Calculated properties

We ran MACE-MPA-0 (machine-learned potential) on PtPdSi2 [P21/m] and found that its frequency of the lowest Γ-point optical mode (negative values denote imaginary frequencies) is 50.43 cm^-1.
When C12H4F4Cl2Se2 [P-1] is calculated with r2SCAN+D3(BJ)-ATM, the frequency of the lowest Γ-point optical mode (negative values denote imaginary frequencies) is 26.40 cm^-1, the average electronic part of the relative permittivity is 3.302 and the long-wavelength index of refraction (isotropic average) is 1.817.
When ZrPtSb (zirconium platinum antimonide) [Pnma] is calculated with PET-OMat-S (machine-learned potential), the frequency of the lowest Γ-point optical mode (negative values denote imaginary frequencies) is 46.79 cm^-1.
We ran GGA-PBEsol on Nb2CrAg [P4/mmm] and found that its frequency of the lowest Γ-point optical mode (negative values denote imaginary frequencies) is 77.19 cm^-1.
We ran Stillinger-Weber (force field) on HgZn6S7 (mercury zinc sulfide) [R3m] and found that its frequency of the lowest Γ-point optical mode (negative values denote imaginary frequencies) is 28.83 cm^-1.
We ran EAM (force field) on intermetallic TaMo6 [I4/mmm] and found that its frequency of the lowest Γ-point optical mode (negative values denote imaginary frequencies) is 83.41 cm^-1.
We ran PET-OMat-S (machine-learned potential) on intermetallic Ni8CuAu3 [P-6m2] and found that its frequency of the lowest Γ-point optical mode (negative values denote imaginary frequencies) is -76.80 cm^-1.
We ran rVV10 on C3H5AuClN [P21/m] and found that its frequency of the lowest Γ-point optical mode (negative values denote imaginary frequencies) is 32.04 cm^-1.
When intermetallic FePtNi3 [Cmcm] is calculated with EAM (force field), the frequency of the lowest Γ-point optical mode (negative values denote imaginary frequencies) is 90.78 cm^-1.
We ran MACE-MPA-0 (machine-learned potential) on CdHgSSe [P3m1] ((0001) in-plane biaxial strain of -2.4%, no out-of-plane cell relaxation) and found that its frequency of the lowest Γ-point optical mode (negative values denote imaginary frequencies) is 26.35 cm^-1.
When Ba2EuSb2 (barium europium antimonide) [P-3m1] is calculated with r²SCAN, the frequency of the lowest Γ-point optical mode (negative values denote imaginary frequencies) is 57.30 cm^-1.
We ran SevenNet-0+D3(BJ) (machine-learned potential) on MgSbSe3 [R-3] and found that its frequency of the lowest Γ-point optical mode (negative values denote imaginary frequencies) is -37.66 cm^-1.
We ran GGA-PBEsol on ScCuGa2 [Cmcm] and found that its frequency of the lowest Γ-point optical mode (negative values denote imaginary frequencies) is 83.28 cm^-1.
We ran SevenNet-0 (machine-learned potential) on YSc6InN8 (yttrium scandium indium nitride) [C2/m] and found that its frequency of the lowest Γ-point optical mode (negative values denote imaginary frequencies) is 125.0 cm^-1.
We ran MACE-MPA-0+D3(BJ) (machine-learned potential) on LiCd2GaSe4 (lithium cadmium gallium selenide) [I-42m] and found that its frequency of the lowest Γ-point optical mode (negative values denote imaginary frequencies) is 50.58 cm^-1.
When SrNa2S2 (strontium sodium sulfide) [P-3m1] is calculated with GGA-PBEsol, the frequency of the lowest Γ-point optical mode (negative values denote imaginary frequencies) is 123.6 cm^-1, the average electronic part of the relative permittivity is 4.074, the long-wavelength index of refraction (isotropic average) is 2.018 and the birefringence Δn (ne − no) is -0.034.
We ran PET-MAD-S 1.6 (machine-learned potential) on MgLi2SiS2Se2 [C2] and found that its frequency of the lowest Γ-point optical mode (negative values denote imaginary frequencies) is 90.91 cm^-1.
We ran r²SCAN on UO3 [P212121] (+1.8% shear strain between [100] and [010]) and found that its frequency of the lowest Γ-point optical mode (negative values denote imaginary frequencies) is 64.85 cm^-1, its average electronic part of the relative permittivity is 5.787 and its long-wavelength index of refraction (isotropic average) is 2.406.
We ran MACE-MPA-0 (machine-learned potential) on Mn3CdO4 (manganese cadmium oxide) [Pmmm] (remark: not the ground state) and found that its frequency of the lowest Γ-point optical mode (negative values denote imaginary frequencies) is 104.8 cm^-1.
We ran rVV10 on C3H6Cl6Si3 [P-1] and found that its frequency of the lowest Γ-point optical mode (negative values denote imaginary frequencies) is 39.58 cm^-1.
When Na2TlNbO4 [I-42m] is calculated with LDA, the frequency of the lowest Γ-point optical mode (negative values denote imaginary frequencies) is 48.40 cm^-1.
When Ca4P2BrI [R-3m] is calculated with GGA-PBEsol, the frequency of the lowest Γ-point optical mode (negative values denote imaginary frequencies) is 51.44 cm^-1.
We ran optB88-vdW on CB4Cl6O [R3m] (P = 1.5 GPa) and found that its frequency of the lowest Γ-point optical mode (negative values denote imaginary frequencies) is 35.59 cm^-1.
We ran PET-OMAD-S (machine-learned potential) on a 2D slab of ScSbSe3 (isotropic in-plane strain of +1.6%) and found that its frequency of the lowest Γ-point optical mode (negative values denote imaginary frequencies) is 53.50 cm^-1.